Calculated properties

Within DFT (r2SCAN), B on P's site in zinc-blende AlP (F-43m) is found to have a minimum B–Al interatomic distance in charge state +1 of 2.14 angstrom and an off-centre displacement of the B atom at charge +1 of 0.45 angstrom.